First-principles data

crystal & space group & case & method & remark & effective mass of electrons [m_e] \\
\hline
C4H5BrN2O & P-1, triclinic & under 2 GPa & HSE12+SOC & doubtful & 2.39 \\
C14H10N4O4 & P-1, triclinic & uniaxial [100] strain of -2.4% & rVV10 & - & 3.31 \\
PtSnS4 & P2/m, monoclinic & - & DFT (LDA) & doubtful: it relaxed to a cell whose proportions differ from the given one's by over 8% & 0.47 \\
La2SrSe2F4 & I4/mmm, tetragonal & - & DFT (r2SCAN) & - & 0.54 \\